Calculated properties

a (100)-oriented SrRh$_2$Sn$_2$ surface (space group I4/mmm) (6.6 Å film) was studied in GGA-PBEsol, where its surface energy σ equals 1.24 J m⁻².
The (10-10) surface of CaAuSb (space group P63mc) (4.0 Å film) was studied in r²SCAN, where its electron affinity χ equals 3.36 eV.
Within r²SCAN, a (010)-oriented In$_4$GaTe$_5$ surface (space group Immm) (12.3 Å film) is found to have a work function of 4.45 eV.
Within DFT-LDA, the Cu$_{\mathrm{Ca}}^{×}$ defect (15-fold site) in Ca$_3$Cu$_8$Ga$_3$ (space group P$\bar{1}$) (28-atom cell, from the pure elements) (remark: doubtful: it includes the strain energy of another functional's geometry) is found to have a ΔE$_f$ of 1.96 eV.